Computed values

Task: estimate the DFT (r2SCAN) result for La3Pd5Si (space group Imma).
Answer: ratio of the density of states at the Fermi level to its mean on the emptier side 0.91 and mean density of states on the emptier side 0.52 per eV per atom

Task: estimate the DFT (r2SCAN) result for NaAl2F7 (space group I4/mmm).
Answer: net magnetic moment 0.00 μB/atom

Q: What does r²SCAN+U give for NaNiRuO4 (space group P-1)?
A: The calculated band gap is 0.99 eV.

Task: estimate the DFT (r2SCAN) result for Ba3AlSiH5 (space group R3m).
Answer: density 3.74 g/cm³, energy above competing phases 32 meV/atom and cohesive energy 3.17 eV/atom

Q: What does G0W0 from r²SCAN give for tristrontium tungstate (space group Fm-3m)?
A: The least direct gap by G0W0 from r2SCAN is 4.82 eV and the excess of the least direct gap over the band gap by G0W0 from r2SCAN is 0.06 eV.

Task: estimate the DFT (PBEsol) result for Mg3Co8Ni12B6 (space group Fm-3m).
Answer: volume 9.8 Å³/atom

In experiments on NaSr4B3N6 (Im-3m), the density is 3.754 g/cm³ (cubic, calculated from X-ray cell).
Task: estimate the DFT (r2SCAN) result for NaSr4B3N6 (space group Im-3m).
Answer: density 3.80 g/cm³, energy above competing phases -66 meV/atom and cohesive energy 5.22 eV/atom

Q: What does DFT (PBE) give for Sr(OCN)2 (space group Fdd2)?
A: The formation energy is -1.14 eV/atom.

Task: estimate the hybrid DFT (HSE06) result for CsCaCuC4 (space group I-4m2).
Answer: calculated band gap 3.78 eV

Task: estimate the DFT (r2SCAN) result for ZrVGe (space group P4/nmm).
Answer: formation energy -0.75 eV/atom

Q: What does DFT (PBE) give for YCl (space group R-3m)?
A: The formation energy is -1.54 eV/atom.

Task: estimate the r²SCAN+rVV10 result for FeSc2CrN4 (space group C2).
Answer: density 5.18 g/cm³, energy above competing phases 82 meV/atom and cohesive energy 5.87 eV/atom

Task: estimate the DFT (PBE) result for barium tetrafluoroborate (space group C2/m).
Answer: net magnetic moment 0.00 μB/atom

Task: estimate the DFT (PBE) result for sodium orthothioborate (space group P-1).
Answer: bulk modulus 23 GPa

Task: estimate the r²SCAN+rVV10 result for Cu3Cl4 (space group I-42m).
Answer: bulk modulus 31 GPa

Task: estimate the r²SCAN+rVV10 result for TiGeSi (space group Cmcm).
Answer: density 5.48 g/cm³, energy above competing phases 36 meV/atom, cohesive energy 5.11 eV/atom and states at Fermi level 0.23 per eV per atom

Q: What does DFT (PBE) give for Na2CuAs (space group Cmcm)?
A: The volume is 21.4 Å³/atom.

Task: estimate the r²SCAN+U+rVV10 result for WTcCl6 (space group C2/m).
Answer: calculated band gap 0.60 eV

Q: What does DFT (r2SCAN) give for BaYFe2O6 (space group Pc)?
A: The largest atomic moment is 3.71 μB, the magnetisation is 0.39 T and the lead of parallel spins over the best other order is -85 meV per magnetic atom.

Q: What does hybrid DFT (HSE06) give for ordered Cs0.5Rb0.5SrF3 (space group R3)?
A: The calculated least direct gap is 7.97 eV.

Q: What does r²SCAN+U give for Sr3Pb2Mn5O15 (space group R-3m)?
A: The lead of parallel spins with both orders on one structure is -59.9 meV per magnetic atom, the change of the lead of parallel spins for each 1% more volume is 3.19 meV per magnetic atom, the size of the moments with parallel spins over that in the opposed order is 1.03, the excess volume of parallel spins over the opposed order is 0.61 %, the size of the change in the lead of parallel spins for 1% more volume is 3.19 meV per magnetic atom and the size of the change of volume that would bring the two orders level is 18.3 %.

Task: estimate the hybrid DFT (HSE06) result for Hg2SnF6 (space group P-1).
Answer: calculated least direct gap 3.91 eV

Task: estimate the DFT (r2SCAN) result for Sr2GaAsO6 (space group R-3).
Answer: net magnetic moment 0.00 μB/atom

Q: What does DFT (PBEsol) give for ZrNbRu2As2 (space group P-4m2)?
A: The density is 8.36 g/cm³ and the states at Fermi level is 0.85 per eV per atom.

Q: What does DFT (PBE) give for Ca2CoNi3 (space group R-3m)?
A: The net magnetic moment is 0.33 μB/atom.

Task: estimate the DFT (r2SCAN) result for Re2Co3Si (space group P6_3/mmc).
Answer: bulk modulus 340 GPa

Q: What does DFT (PBE) give for W3BP2 (space group Cmcm)?
A: The volume is 13.3 Å³/atom.

Task: estimate the DD-r²SCANH with spin-orbit coupling result for Cu6TaVS8 (space group F-43m).
Answer: calculated band gap 2.42 eV

Task: estimate the DFT (r2SCAN) result for RbPd3As2 (space group C2/m).
Answer: density 7.09 g/cm³, energy above competing phases 30 meV/atom, cohesive energy 3.59 eV/atom and states at Fermi level 0.41 per eV per atom

Task: estimate the r²SCAN+U result for tungsten(IV) oxide (space group P4_2/mnm).
Answer: largest atomic moment 1.01 μB, magnetisation 0.67 T, size of the spin polarisation at Fermi level 100 % and lead of parallel spins over the best other order 39 meV per magnetic atom

Q: What does DFT (PBE) give for La2TmMg (space group P4/mmm)?
A: The shear modulus is 18 GPa and the Young's modulus is 45 GPa.

Q: What does r²SCAN+rVV10 give for Cr3Si11O16Se9 (space group P-3m1)?
A: The density is 3.47 g/cm³, the energy above competing phases is 35 meV/atom and the cohesive energy is 5.54 eV/atom.